Formula, Symmetry, Method, Real part of the dielectric function at 633 nm, ε″(633 nm)
AlCu, "Cm, monoclinic", r²SCAN, -18, 40